| compound | space group | case | functional | remark | log10 of the equilibrium concentration per lattice site at 400 °C (stoichiometric crystal) | log10 of the equilibrium concentration per lattice site at 400 °C (0.2 at.% excess Si) | log10 of the equilibrium concentration per lattice site at 400 °C (0.2 at.% excess W) |
|---|---|---|---|---|---|---|---|
| tungsten silicide (WSi₂) | I4/mmm | W_Si defect | r2SCAN + dilute-defect thermodynamics with r2SCAN vibrations | not checked against measurements; may not be converged with the cell's size | -34.7 | -53.1 | -2.7 |